{"formula": "Ti₄N₃(100) slab", "sg": "I4/mmm, no. 139", "case": "film 8.4 angstroms in thickness", "xc": "HSE", "work function [eV]": 2.73}
{"formula": "Li₂WF₆", "sg": "P-31m, no. 162", "case": "neutral interstitial O (Oᵢ), 27 atoms per supercell", "xc": "r²SCAN", "max. displacement of host atoms [Å]": 1.679}
{"formula": "Hf₃Ta₄C₇", "sg": "P-1, no. 2", "case": "Zr on the Hf site (Zr_Hf) (site 2 of 2), on 1 of 6 sublattice sites", "xc": "GGA-PBEsol", "substitution energy [eV]": 0.12}
{"formula": "Heusler MgNi₂In(110) slab", "case": "film 8.6 angstroms in thickness", "xc": "r2SCAN+rVV10", "work function [eV]": 4.37}